Simulation summary

Compound, Symmetry, Case, Method, Result
tetragonal MnCoS2, P-4m2, "free-standing 2D crystal, 3-layer slab", rev-vdW-DF2, D(E) averaged from about 0.2 eV below to about 0.2 eV above EF 0.694 states/eV per atom
Zr2CrZn, P4/mmm, "Fe substituting for Cr, 1 in 8", r2SCAN, lattice parameter a 3.293 Å; length of lattice vector c 6.803 Å; atomic volume change ΔΩ/Ω0 4.089 %
rhombohedral YHBrI, R3m, "free-standing 2D crystal, 1 monolayer", HSE06+BSE, Eb^exc of the direct-exciton ground state 1.083 eV; energy of the first bright exciton 3.353 eV
(110)-oriented cubic Cs2KIrF6 surface, Fm-3m, thickness t = 6.4 Å, BLYP, specific surface energy 0.4 J/m^2
Ti4RhAg, -, "(110) surface slab, thickness of about 8 Å, with substitution of the outermost Rh by Cu", HSE06, net magnetization 0.4 Bohr magnetons per atom
(100)-oriented tetragonal ErFe2B2 surface, I4/mmm, thickness t = 3.6 Å, PBEsol+SOC, vacuum work function 3.1 eV
SnGe4Si, I-4m2, "(100) surface, 8.2 Å film, hydrogen-capped", HSE06, conduction band minimum below the vacuum level 3.2 eV
monoclinic CrFeSb4, P2/m, -, HSE06, D(E) averaged from about 0.2 eV below to about 0.2 eV above EF 0.141 states/eV per atom; degree of spin polarisation around EF -19.32 %; largest on-site spin moment 3.559 μ_B